interstitial hydrogen in amorphous InGaZnO4 quenched at 270 K/ps (mean over O sites bonded to 4 In) was studied in r²SCAN (remark: a learned potential made the glass; not checked against measurements), where its energy relative to the mean O site, charge state +1 equals -0.13 eV.

Within r²SCAN, O vacancy in amorphous Ga–Zn–O with a cation ratio Ga:Zn of 5:1 (mean over O sites bonded to 1 Ga + 2 Zn) (remark: a learned potential made the glass; not checked against measurements) is found to have an energy relative to the mean O site, charge state +2 of -0.41 eV.

Within r²SCAN, interstitial H in a non-crystalline In-Ga-Zn mixed oxide (In:Ga:Zn = 1:3:2 by moles of metal) (mean over O sites bonded to 2 In + 1 Ga) (remark: a learned potential made the glass; not checked against measurements) is found to have an energy relative to the mean O site, charge state +1 of -0.15 eV.

V_O defect in amorphous In-Ga-Zn oxide, In/Ga/Zn = 2/1/2 (mean over O sites bonded to 2 In + 1 Zn) was studied in r²SCAN (remark: a learned potential made the glass; not checked against measurements), where its energy relative to the mean O site, charge state +2 equals -0.34 eV.

an O vacancy in amorphous In-Ga-Zn oxide (In:Ga:Zn = 1:2:1) (mean over O sites bonded to 3 Ga) was studied in r²SCAN (remark: a learned potential made the glass; not checked against measurements), where its energy relative to the mean O site, charge state +2 equals 0.25 eV.

interstitial H in amorphous In-Ga-Zn oxide (In:Ga:Zn = 2:2:1) (mean over O sites bonded to 2 In + 2 Zn) was studied in r²SCAN (remark: a learned potential made the glass; not checked against measurements), where its energy relative to the mean O site, charge state +1 equals -0.07 eV.

Within r²SCAN, interstitial H in a non-crystalline In-Ga-Zn mixed oxide (In:Ga:Zn = 2:3:1 by moles of metal) (mean over O sites bonded to 4 In) (remark: a learned potential made the glass; not checked against measurements) is found to have an energy relative to the mean O site, charge state +1 of 0.17 eV.

Within r²SCAN, O vacancy in amorphous In–Ga–O with a cation ratio In:Ga of 3:1 (mean over O sites bonded to 4 In) (remark: a learned potential made the glass; not checked against measurements) is found to have an energy relative to the mean O site, charge state +2 of -0.01 eV.

Within r²SCAN, V_O defect in amorphous In-Ga-Zn oxide, In/Ga/Zn = 3/1/1 (mean over O sites bonded to 3 In) (remark: a learned potential made the glass; not checked against measurements) is found to have an energy relative to the mean O site, charge state +2 of -0.11 eV.

V_O defect in amorphous In-Ga-Zn oxide, In/Ga/Zn = 3/2/1 (mean over O sites bonded to 3 Ga) was studied in r²SCAN (remark: a learned potential made the glass; not checked against measurements), where its energy relative to the mean O site, charge state +2 equals 0.47 eV.

interstitial H in a non-crystalline In-Ga-Zn mixed oxide (In:Ga:Zn = 2:1:1 by moles of metal) (mean over O sites bonded to 3 In) was studied in r²SCAN (remark: a learned potential made the glass; not checked against measurements), where its energy relative to the mean O site, charge state +1 equals -0.26 eV.

Within r²SCAN, V_O defect in amorphous In-Ga-Zn oxide, In/Ga/Zn = 1/3/6 (mean over O sites bonded to 2 Ga + 1 Zn) (remark: a learned potential made the glass; not checked against measurements) is found to have an energy relative to the mean O site, charge state +2 of 0.34 eV.

Within r²SCAN, O vacancy in amorphous In–Ga–O with a cation ratio In:Ga of 1:1 (mean over O sites bonded to 1 In + 3 Ga) (remark: a learned potential made the glass; not checked against measurements) is found to have an energy relative to the mean O site, charge state +2 of -0.23 eV.

Within r²SCAN, interstitial H in amorphous In-Ga-Zn oxide (In:Ga:Zn = 1:4:1) (mean over O sites bonded to 1 Ga + 2 Zn) (remark: a learned potential made the glass; not checked against measurements) is found to have an energy relative to the mean O site, charge state +1 of -0.35 eV.

Within r²SCAN, H_i in a-In-Zn-O (In:Zn = 1:5) (mean over O sites bonded to 4 Zn) (remark: a learned potential made the glass; not checked against measurements) is found to have an energy relative to the mean O site, charge state +1 of -0.03 eV.

Within r²SCAN, V_O defect in amorphous In-Ga-Zn oxide, In/Ga/Zn = 1/1/4 (mean over O sites bonded to 2 Ga + 2 Zn) (remark: a learned potential made the glass; not checked against measurements) is found to have an energy relative to the mean O site, charge state +2 of 0.31 eV.

Within r²SCAN, H_i in a-Ga-Zn-O (Ga:Zn = 2:1) (mean over O sites bonded to 2 Ga + 1 Zn) (remark: a learned potential made the glass; not checked against measurements) is found to have an energy relative to the mean O site, charge state +1 of 0.01 eV.

Within r²SCAN, H_i in a-Ga-Zn-O (Ga:Zn = 1:5) (mean over O sites bonded to 5 Zn) (remark: a learned potential made the glass; not checked against measurements) is found to have an energy relative to the mean O site, charge state +1 of -0.08 eV.

interstitial H in a non-crystalline In-Ga-Zn mixed oxide (In:Ga:Zn = 5:1:3 by moles of metal) (mean over O sites bonded to 2 In + 2 Zn) was studied in r²SCAN (remark: a learned potential made the glass; not checked against measurements), where its energy relative to the mean O site, charge state +1 equals -0.01 eV.

Within r²SCAN, interstitial H in a non-crystalline In-Ga-Zn mixed oxide (In:Ga:Zn = 4:1:1 by moles of metal) (mean over O sites bonded to 3 In) (remark: a learned potential made the glass; not checked against measurements) is found to have an energy relative to the mean O site, charge state +1 of -0.30 eV.

Within r²SCAN, O vacancy in amorphous Ga–Zn–O with a cation ratio Ga:Zn of 1:1 (mean over O sites bonded to 3 Zn) (remark: a learned potential made the glass; not checked against measurements) is found to have an energy relative to the mean O site, charge state +2 of -0.42 eV.

Within r²SCAN, an O vacancy in amorphous In-Ga-Zn oxide (In:Ga:Zn = 3:1:2) (mean over O sites bonded to 3 In) (remark: a learned potential made the glass; not checked against measurements) is found to have an energy relative to the mean O site, charge state +2 of -0.10 eV.

Within r²SCAN, H_i in a-In-Ga-O (In:Ga = 2:1) (mean over O sites bonded to 3 In + 1 Ga) (remark: a learned potential made the glass; not checked against measurements) is found to have an energy relative to the mean O site, charge state +1 of 0.16 eV.

Within r²SCAN, H_i in a-Ga-Zn-O (Ga:Zn = 1:2) (mean over O sites bonded to 4 Zn) (remark: a learned potential made the glass; not checked against measurements) is found to have an energy relative to the mean O site, charge state +1 of -0.13 eV.